transition-state theory on r2SCAN+rVV10 predicts that one HF molecule in densified a-SiO₂ (one amorphous cell, at its Si6O6 ring bottleneck, nearest atom 1.8 Å from the center in the gas-free matrix, minimum penetrant–matrix distance H–O 1.38 Å) (remark: not checked against measurements; the glass is a bond-switching model; may hold only below about 10^4 Pa; uncertain by an order of magnitude or more; a real film may be far more permeable) has a common logarithm of that cell's permeation coefficient in mol/(m s Pa) for a dilute gas at 25 °C of -33.7. optB88-vdW//r2SCAN+rVV10 gives the reaction N-H* + MoOCl4 → N-MoOCl3* + HCl on amorphous Si2N2O with 1.7 NH2, 3.4 OH and 3.4 NH per nm² (1.18 nm² cell) (remark: r2SCAN+rVV10 missed its lab check on barriers; a lower path may exist; its edge-sharing tetrahedra may be unusually reactive; one patch of a glass that a learned potential made; other bonds change too; the slab has a lower form) an activation barrier from the adsorbed state of 0.87 eV and a TS energy relative to separated reactants of -0.34 eV.